## CdZn3S3Te [P3m1], +0.75% uniaxial strain parallel to [1-100]
hybrid DFT (HSE06) results
remark: without LO-TO splitting
highest zone-center phonon frequency: 331 cm-1